Computed values

At the optB88-vdW level, Cu4Zn2Si2SeS7 (#6) (remark: doubtful: it includes the strain energy of another functional's geometry) shows a Cu2ZnSiS4–Cu2ZnSiSe4 mixing energy (Pmn21 endmembers as reference) of 5.295 meV per atom.